Simulation summary

Crystal; Symmetry; Case; Functional; Remark; Result
Cs2Nb2TeSSe4; P1; -; PBEsol; -; electronic DOS in a window of about ±0.2 eV centered on the Fermi energy 0.294 states/eV per atom
Be5Ti; P6/mmm; -; rSCAN; -; electronic DOS in a window of about ±0.2 eV centered on the Fermi energy 0.300 states/eV per atom
NbPtAl2; P4/mmm; +1.5% [001] uniaxial strain; HSE06; -; "electronic DOS in a window of about ±0.2 eV centered on the Fermi energy 0.338 states/eV per atom; mean Fermi velocity ⟨v_F⟩ 5.457 10⁵ m/s"
Ta3Zr2CN4; P3m1; -; r²SCAN; -; electronic DOS in a window of about ±0.2 eV centered on the Fermi energy 0.515 states/eV per atom
Mo2Ru; I4/mmm; using the Ta2Ru cell parameters; LDA; -; "electronic DOS in a window of about ±0.2 eV centered on the Fermi energy 1.320 states/eV per atom; mean Fermi velocity ⟨v_F⟩ 3.928 10⁵ m/s"
BaPt4Cd; F-43m; using the BaPt4In cell parameters; SCAN+rVV10; -; electronic DOS in a window of about ±0.2 eV centered on the Fermi energy 0.708 states/eV per atom
V4ZnCuC2; P-6m2; -; HSE06; -; electronic DOS in a window of about ±0.2 eV centered on the Fermi energy 0.579 states/eV per atom
Ta3W5; Pmm2; -; HSE06; -; electronic DOS in a window of about ±0.2 eV centered on the Fermi energy 0.635 states/eV per atom
BaNa2La; P4/mmm; -; LDA; -; electronic DOS in a window of about ±0.2 eV centered on the Fermi energy 1.307 states/eV per atom
Si3C2Ge; I-4m2; -; GFN1-xTB (tight binding); -; electronic DOS in a window of about ±0.2 eV centered on the Fermi energy 0.079 states/eV per atom
Ti2NbZn; Fm-3m; -; HSE06; -; "electronic DOS in a window of about ±0.2 eV centered on the Fermi energy 0.776 states/eV per atom; mean Fermi velocity ⟨v_F⟩ 3.732 10⁵ m/s"
HfTiZnCu; P4mm; using the HfTiAuCu cell parameters; r²SCAN; -; "electronic DOS in a window of about ±0.2 eV centered on the Fermi energy 0.354 states/eV per atom; mean Fermi velocity ⟨v_F⟩ 4.791 10⁵ m/s; free-carrier plasma energy averaged over all directions 3.704 eV; intraband plasma energy for polarisation parallel to the basal plane 4.327 eV; unscreened plasma frequency along c 1.930 eV; direction-averaged ρλ 18.97 10⁻¹⁶ Ω m²"
D022 VPd3; I4/mmm; -; AM05+SOC; -; "electronic DOS in a window of about ±0.2 eV centered on the Fermi energy 0.871 states/eV per atom; largest on-site spin moment 0.423 μB; magnitude of the largest atomic orbital magnetic moment 0.007 μB"
BaPt5; P6/mmm; -; OFR2; doubtful; electronic DOS in a window of about ±0.2 eV centered on the Fermi energy 0.715 states/eV per atom
SrMg2InZn; I4mm; -; HSE06; -; electronic DOS in a window of about ±0.2 eV centered on the Fermi energy 0.504 states/eV per atom
Ti2VC3; P-3m1; -; HSE06; -; "electronic DOS in a window of about ±0.2 eV centered on the Fermi energy 0.251 states/eV per atom; Voigt–Reuss–Hill shear modulus 227.8 GPa; Young's modulus (Voigt–Reuss–Hill average) 545.3 GPa; C11 604.0 GPa; C12 143.8 GPa; C13 151.0 GPa"